Compound	Case	Theory	Remark	Gibbs energy barrier at 25 °C (largest rise from the reactants or any minimum reached first) [kJ/mol]	Log10 of the Eyring rate per bond in s⁻¹ (25 °C, 1 mol/L of etchant)
attack of OH⁻ on Si(CH2SiH3)(OH)2-CH2SiH3 (a cluster representing SiC or SiCO) with Si–C cleavage in water	3 additional explicit water molecules, 1 M etchant, associative mechanism	PBE0-D3(BJ)/SMD//B3LYP-D4	this method missed its lab check	117.7	-7.8